First-principles data

DFT-r2SCAN gives LiNbO3 [R3c] (structure type LiNbO3, uniaxial strain ⊥ (10-10), laterally clamped) a P-wave modulus M at small strain of 208 GPa.